Computed values

transition-state theory on r2SCAN+rVV10 predicts that the reaction Si2H6(g) → SiH3* + SiH3* (dissociative adsorption; SiH3 goes to the Ge atom and SiH3 to the Sn atom) at neighbouring atoms of two dimers in one row (bare Ge and bare Sn) on H/Ge(001)-(2×1), H-covered everywhere but the reaction site (surface supercell of 2.56 nm²) (remark: this method missed its lab check on barriers; a lower path may exist) has a base-10 logarithm of the per-site rate (s⁻¹, per free site) of barrier crossing from the gas at 1 Torr and 300 °C of 0.1, a base-10 logarithm of the per-site rate (s⁻¹, per free site) of barrier crossing from the gas at 1 Torr and 400 °C of 0.3, a base-10 logarithm of the per-site rate (s⁻¹, per free site) of barrier crossing from the gas at 1 Torr and 500 °C of 0.4, a log10 of the rate coefficient in s⁻¹ for crossing the barrier out of the adsorbed state at 300 °C of 6.9, a log10 of the rate coefficient in s⁻¹ for crossing the barrier out of the adsorbed state at 400 °C of 7.6 and a log10 of the rate coefficient in s⁻¹ for crossing the barrier out of the adsorbed state at 500 °C of 8.1.
transition-state theory on HSE06-D3(BJ)//r2SCAN+rVV10 gives the reaction NH3(g) + CH3* → NH2* + CH4(g) (exchange with a surface group; the molecule's H atom bonds to the surface group's C atom, and the rest of the molecule stays on the surface) at a surface Ga atom on otherwise uncovered (10-10) GaN at a lateral lattice strain of +1.5% (adjacent N-H group, surface supercell of 1.35 nm²) (remark: not checked against measurements) a base-10 logarithm of the per-site rate (s⁻¹, per free site) of barrier crossing from the gas at 1 Torr and 700 °C of 1.7, a base-10 logarithm of the per-site rate (s⁻¹, per free site) of barrier crossing from the gas at 1 Torr and 900 °C of 1.8, a base-10 logarithm of the per-site rate (s⁻¹, per free site) of barrier crossing from the gas at 1 Torr and 1100 °C of 1.9, a log10 of the rate coefficient in s⁻¹ for crossing the barrier out of the adsorbed state at 700 °C of 5.1, a log10 of the rate coefficient in s⁻¹ for crossing the barrier out of the adsorbed state at 900 °C of 6.5 and a log10 of the rate coefficient in s⁻¹ for crossing the barrier out of the adsorbed state at 1100 °C of 7.5.
transition-state theory on HSE06-D3(BJ)//r2SCAN+rVV10 predicts that the reaction H2S(g) → SH* + H* (dissociative adsorption) at the two atoms of one dimer (bare As and bare As) on bare AlAs(001)-c(4×4)β (centre dimer within its dimer block, A = 1.28 nm²) (remark: r2SCAN+rVV10 missed its lab check on barriers) has a log10 reaction rate (s⁻¹ per free site, from the gas, 1 Torr, 400 °C) of -5.7, a log10 reaction rate (s⁻¹ per free site, from the gas, 1 Torr, 550 °C) of -4.0, a log10 reaction rate (s⁻¹ per free site, from the gas, 1 Torr, 700 °C) of -2.9, a common logarithm of the rate coefficient in s⁻¹ for reaction from the adsorbed state at T = 400 °C of 0.9, a common logarithm of the rate coefficient in s⁻¹ for reaction from the adsorbed state at T = 550 °C of 2.7 and a common logarithm of the rate coefficient in s⁻¹ for reaction from the adsorbed state at T = 700 °C of 4.0.
transition-state theory on RPBE//r2SCAN+rVV10 predicts that the etch step *Al + *OH + HF(g) → *Al-F + H2O(g) (HF turning OH into H2O; once the site has reacted with 1 HF) on bare α-Al2O3(1-102) (1.22 nm² cell) (remark: not checked against measurements; a lower path may exist; the products lie above the transition state) has a log10 reaction rate (s⁻¹ per free site, from gas, 1 Torr, 600 °C) of 2.6, a common logarithm of the rate coefficient in s⁻¹ for crossing the barrier from the adsorbed state at 25 °C of -0.4, a common logarithm of the rate coefficient in s⁻¹ for crossing the barrier from the adsorbed state at 250 °C of 5.5 and a common logarithm of the rate coefficient in s⁻¹ for crossing the barrier from the adsorbed state at 600 °C of 8.7.
transition-state theory on RPBE//r2SCAN+rVV10 gives the etch step (*Ge)2(*GeH)Ge• + CHF3(g) → (*Ge)2(*GeH)GeF + CHF2(g) (the dangling bond taking F from CHF3) on Ge(100)-(2×1), with one H on each dimer atom (1.28 nm² cell) (remark: r2SCAN+rVV10 missed its lab check on barriers; semilocal DFT tends to lower or remove radicals' barriers) a log10 reaction rate (s⁻¹ per free site, from gas, 1 Torr, 25 °C) of -18.7, a log10 reaction rate (s⁻¹ per free site, from gas, 1 Torr, 250 °C) of -9.2 and a log10 reaction rate (s⁻¹ per free site, from gas, 1 Torr, 600 °C) of -3.9.
transition-state theory on rev-vdW-DF2//r2SCAN+rVV10 predicts that the etch step NF3(g) → F (on 1 Ge) + NF2 (on 1 O) (NF3 breaking its N-F bond) on pristine (110) facet of rutile-phase GeO<sub>2</sub> (in-plane cell area of 1.07 nm²) (remark: not checked against measurements; sensitive to the slab's thickness) has a log10 reaction rate (s⁻¹ per free site, from gas, 1 Torr, 25 °C) of 1.0, a log10 reaction rate (s⁻¹ per free site, from gas, 1 Torr, 250 °C) of 1.1, a log10 reaction rate (s⁻¹ per free site, from gas, 1 Torr, 600 °C) of 1.4, a common logarithm of the rate coefficient in s⁻¹ for crossing the barrier from the adsorbed state at 25 °C of 7.6, a common logarithm of the rate coefficient in s⁻¹ for crossing the barrier from the adsorbed state at 250 °C of 9.4 and a common logarithm of the rate coefficient in s⁻¹ for crossing the barrier from the adsorbed state at 600 °C of 10.3.
transition-state theory on RPBE//r2SCAN+rVV10 predicts that the etch step (*O)3Si(OH) + H2O(g) → (*O)2Si(OH)2 + *OH (H2O breaking the Si-O back bond) on amorphous SiO2 with 1.4 free OH per nm² (at the Si that starts bonded to O at 1.62, O at 1.63, O at 1.65 and O at 1.66 Å, whose 1.66 Å bond breaks, 1.45 nm² cell) (remark: r2SCAN+rVV10 missed its lab check on barriers; one patch of a glass that a learned potential made; one site of one small amorphous model; the surface is metastable, as it has a lower form) has a log10 reaction rate (s⁻¹ per free site, from gas, 1 Torr, 250 °C) of -3.6 and a log10 reaction rate (s⁻¹ per free site, from gas, 1 Torr, 600 °C) of -1.3.
transition-state theory on ωB97M-V//r2SCAN+rVV10 predicts that the reaction H2(g) + CH3* → H* + CH4(g) (exchange with a surface group; the molecule's H atom bonds to the surface group's C atom, and the rest of the molecule stays on the surface) at a surface Ga atom at the trench's edge on otherwise clean GaAs(001) with the β2(2×4) reconstruction (adjacent As-H group, surface supercell of 2.55 nm²) (remark: not checked against measurements) has a base-10 logarithm of the per-site rate (s⁻¹, per free site) of barrier crossing from the gas at 1 Torr and 400 °C of -9.0, a base-10 logarithm of the per-site rate (s⁻¹, per free site) of barrier crossing from the gas at 1 Torr and 550 °C of -6.8 and a base-10 logarithm of the per-site rate (s⁻¹, per free site) of barrier crossing from the gas at 1 Torr and 700 °C of -5.2.
transition-state theory on rev-vdW-DF2//r2SCAN+rVV10 predicts that the reaction N-H* + SiCl4 → N-SiCl3* + HCl (first ligand exchange) on β-Si<sub>3</sub>N<sub>4</sub>(0001) with 6.0 surface NH<sub>2</sub> and 6.0 surface NH species per square nanometre (surface supercell of 1.50 nm²) (remark: r2SCAN+rVV10 missed its lab check on barriers; a lower path may exist) has a base-10 logarithm of the per-site rate (s⁻¹, per free site) of barrier crossing from the gas at 1 Torr and 100 °C of 0.8, a base-10 logarithm of the per-site rate (s⁻¹, per free site) of barrier crossing from the gas at 1 Torr and 200 °C of 0.8, a base-10 logarithm of the per-site rate (s⁻¹, per free site) of barrier crossing from the gas at 1 Torr and 300 °C of 0.9 and a base-10 logarithm of the per-site rate (s⁻¹, per free site) of barrier crossing from the gas at 1 Torr and 400 °C of 0.9.
transition-state theory on ωB97M-V//r2SCAN+rVV10 predicts that the reaction OH* + NH3 → NH2* + H2O (surface group's replacement) on hydroxylated β-Ga<sub>2</sub>O<sub>3</sub>(010) with 5.8 terminal and 5.8 bridging OH/nm² (surface supercell of 1.37 nm²) (remark: not checked against measurements; the barrier may be largely the molecule's release from another site; the products lie above the transition state) has a base-10 logarithm of the per-site rate (s⁻¹, per free site) of barrier crossing from the gas at 1 Torr and 200 °C of 1.8, a base-10 logarithm of the per-site rate (s⁻¹, per free site) of barrier crossing from the gas at 1 Torr and 300 °C of 1.8, a base-10 logarithm of the per-site rate (s⁻¹, per free site) of barrier crossing from the gas at 1 Torr and 400 °C of 1.9, a log10 of the rate coefficient in s⁻¹ for crossing the barrier out of the adsorbed state at 100 °C of -1.2, a log10 of the rate coefficient in s⁻¹ for crossing the barrier out of the adsorbed state at 200 °C of 1.8 and a log10 of the rate coefficient in s⁻¹ for crossing the barrier out of the adsorbed state at 300 °C of 3.8.
transition-state theory on RPBE//r2SCAN+rVV10 gives the reaction Ga(CH3)3(g) + H* → Ga(CH3)2* + CH4(g) (exchange with a surface group; the two bonds swap partners) at a surface Ge atom next to Si on Si(001)-2×1 with H termination (simulation cell of area 2.36 nm²) (remark: not checked against measurements) a log10 reaction rate (s⁻¹ per free site, from the gas, 1 Torr, 400 °C) of -8.8, a log10 reaction rate (s⁻¹ per free site, from the gas, 1 Torr, 600 °C) of -6.4, a log10 reaction rate (s⁻¹ per free site, from the gas, 1 Torr, 800 °C) of -4.9 and a log10 reaction rate (s⁻¹ per free site, from the gas, 1 Torr, 1000 °C) of -3.9.
transition-state theory on HSE06-D3(BJ)//r2SCAN+rVV10 gives the etch step Cl2(g) → Cl (on the site's neighbour Si) + Cl (on the site's own Si), with the surface's Si-Si parted (the first reaction of Cl2 near the Si-Si back bond of (*Si)(*SiH)2SiH) on H-Si(110) surface with each top Si atom singly terminated (in-plane cell area of 1.25 nm²) (remark: r2SCAN+rVV10 missed its lab check on barriers; another bond may react more easily) a log10 reaction rate (s⁻¹ per free site, from gas, 1 Torr, 25 °C) of -8.2, a log10 reaction rate (s⁻¹ per free site, from gas, 1 Torr, 250 °C) of -3.4, a log10 reaction rate (s⁻¹ per free site, from gas, 1 Torr, 600 °C) of -0.8, a common logarithm of the rate coefficient in s⁻¹ for crossing the barrier from the adsorbed state at 25 °C of -1.7 and a common logarithm of the rate coefficient in s⁻¹ for crossing the barrier from the adsorbed state at 250 °C of 4.3.
transition-state theory on r2SCAN+rVV10 gives the reaction AsH3(g) → AsH2* + H* (dissociative adsorption; AsH2 goes to the Ga atom and H to the Sb atom) at two bonded surface atoms (bare Ga and bare Sb) on clean GaSb(110) (1.58 nm² cell) (remark: this method missed its lab check on barriers) a base-10 logarithm of the per-site rate (s⁻¹, per free site) of barrier crossing from the gas at 1 Torr and 400 °C of -0.6, a base-10 logarithm of the per-site rate (s⁻¹, per free site) of barrier crossing from the gas at 1 Torr and 550 °C of 0.1, a base-10 logarithm of the per-site rate (s⁻¹, per free site) of barrier crossing from the gas at 1 Torr and 700 °C of 0.6, a log10 of the rate coefficient in s⁻¹ for crossing the barrier out of the adsorbed state at 400 °C of 5.1, a log10 of the rate coefficient in s⁻¹ for crossing the barrier out of the adsorbed state at 550 °C of 6.5 and a log10 of the rate coefficient in s⁻¹ for crossing the barrier out of the adsorbed state at 700 °C of 7.5.
transition-state theory on ωB97M-V//r2SCAN+rVV10 predicts that the reaction MeOH → OMe* + H* (dissociative adsorption) on uncovered InP(110) surface (surface supercell of 1.47 nm²) (remark: r2SCAN+rVV10 missed its lab check on barriers) has a base-10 logarithm of the per-site rate (s⁻¹, per free site) of barrier crossing from the gas at 1 Torr and 200 °C of -4.2, a base-10 logarithm of the per-site rate (s⁻¹, per free site) of barrier crossing from the gas at 1 Torr and 300 °C of -3.1, a base-10 logarithm of the per-site rate (s⁻¹, per free site) of barrier crossing from the gas at 1 Torr and 400 °C of -2.3, a log10 of the rate coefficient in s⁻¹ for crossing the barrier out of the adsorbed state at 100 °C of -7.7, a log10 of the rate coefficient in s⁻¹ for crossing the barrier out of the adsorbed state at 200 °C of -3.4 and a log10 of the rate coefficient in s⁻¹ for crossing the barrier out of the adsorbed state at 300 °C of -0.6.
transition-state theory on r2SCAN+rVV10 predicts that the ligand transfer F* + SiHCl(CH3)2 → H* + SiFCl(CH3)2, which hands H to a top Zr atom (originally bonded to 5 F and 3 O) on fluorinated m-ZrO<sub>2</sub>(-111) with 18.0 F/nm² (cell area 1.33 nm²) (remark: this method missed its lab check on barriers; the products lie above the transition state; the starting site has a lower form; the surface is metastable, as it has a lower form) has a log10 of the rate per empty site in s⁻¹ for gas-phase reactant at 1 Torr crossing the barrier at 150 °C of -6.6, a log10 of the rate per empty site in s⁻¹ for gas-phase reactant at 1 Torr crossing the barrier at 250 °C of -5.5, a log10 of the rate per empty site in s⁻¹ for gas-phase reactant at 1 Torr crossing the barrier at 350 °C of -4.7, a log10 of the unimolecular rate constant in s⁻¹ at 150 °C, adsorbed state to transition state of -1.2, a log10 of the unimolecular rate constant in s⁻¹ at 250 °C, adsorbed state to transition state of 1.2 and a log10 of the unimolecular rate constant in s⁻¹ at 350 °C, adsorbed state to transition state of 2.8.
transition-state theory on rev-vdW-DF2//r2SCAN+rVV10 predicts that the ligand transfer F* + SiF3Cl → Cl* + SiF4, which hands Cl to a top Zn atom (originally bonded to 4 F and 1 O) on F-terminated wurtzite ZnO(10-10) with 11.9 F/nm² (cell area 1.34 nm²) (remark: r2SCAN+rVV10 missed its lab check on barriers; a higher saddle may lie on the way; other bonds change too; the saddle covers only a later part of the step; the saddle may be that of another motion; the surface is metastable, as it has a lower form) has a log10 of the rate per empty site in s⁻¹ for gas-phase reactant at 1 Torr crossing the barrier at 150 °C of -4.4, a log10 of the rate per empty site in s⁻¹ for gas-phase reactant at 1 Torr crossing the barrier at 250 °C of -3.8, a log10 of the rate per empty site in s⁻¹ for gas-phase reactant at 1 Torr crossing the barrier at 350 °C of -3.3, a log10 of the kinetic constant in s⁻¹ for going from an intermediate over the transition state at 150 °C of 8.1, a log10 of the kinetic constant in s⁻¹ for going from an intermediate over the transition state at 250 °C of 9.1 and a log10 of the kinetic constant in s⁻¹ for going from an intermediate over the transition state at 350 °C of 9.8.